DFT results

HSE06 gives TlK2BO3 in Pmmn a theoretical electronic band gap of 3.49 eV. HSE06 gives UMnBaO6 in P312 a theoretical electronic band gap of 3.57 eV. HSE06 predicts that TlRbFr2Cl6 in Fm-3m has a theoretical electronic band gap of 3.81 eV. HSE06 predicts that Ni3SiS4 in C2 has a theoretical electronic band gap of 1.02 eV. HSE06 predicts that PdCaF5 in C2/c has a theoretical electronic band gap of 2.76 eV. HSE06 predicts that caesium hexachloroosmate (Cs2OsCl6) in Fm-3m has a theoretical electronic band gap of 1.58 eV. r2SCAN+rVV10 gives TaTlOBr2Cl2 in C2 a theoretical electronic band gap of 1.82 eV. r²SCAN gives Ga3Zn4MgY2 in P-4m2 a theoretical electronic band gap of 0.00 eV. r²SCAN gives Y5ON4 in Immm a theoretical electronic band gap of 0.00 eV. HSE06 gives UTlGeO5 in C2/c a theoretical electronic band gap of 3.52 eV. HSE06 predicts that Cs2CuVSe4 in Fddd has a theoretical electronic band gap of 1.97 eV. r2SCAN+rVV10 predicts that C16H15CdClN2O2S in P-1 has a theoretical electronic band gap of 1.93 eV. HSE06 gives C8H6Br4 in P-1 a theoretical electronic band gap of 4.20 eV. r²SCAN gives La2Mg3Ge6 in Cmcm a theoretical electronic band gap of 0.19 eV. HSE06 gives ZnIn2Cl8 in C2/m a theoretical electronic band gap of 4.27 eV. HSE06 gives Rb2PaU3O12 in R-3m a theoretical electronic band gap of 1.80 eV. r²SCAN gives Zn4PdHf in P6/mmm a theoretical electronic band gap of 0.00 eV. HSE06 predicts that ZrBa3P3 in Cmce has a theoretical electronic band gap of 0.27 eV. r²SCAN predicts that InAg3Sr2Ge4 in P-4m2 has a theoretical electronic band gap of 0.00 eV. HSE06 predicts that Ge5SbTe7 in Cm has a theoretical electronic band gap of 0.00 eV. HSE06 predicts that ZnCs3Br5 in I4/mcm has a theoretical electronic band gap of 5.06 eV. HSE06 predicts that C12H9ClN2O2Ru in P-1 has a theoretical electronic band gap of 3.47 eV. HSE06 gives Ag2CuZnF6 in P21/c a theoretical electronic band gap of 3.69 eV. HSE06 predicts that Sr3GeO5 in I4/mcm has a theoretical electronic band gap of 4.40 eV.